{"compound": "clean Ir(111) surface", "system": "surface Ir atom (bonded to H and 9 Ir; level with the adsorbate-free surface's top heavy atom; one of 4 alike) beside reacted AsH3 (split into As (on Ir) and 3 × H (on Ir)), coverage 0.98 per nm²", "method": "RPBE ΔSCF on r2SCAN+rVV10 geometries", "remark": "its lab check passed, but had no case like this; other products may be lower", "Ir 4f7/2 binding energy (referenced to the Fermi level, calibrated to one measured line) [eV]": 60.36, "ΔE_B(Ir 4f7/2) relative to the substrate line [eV]": -0.44}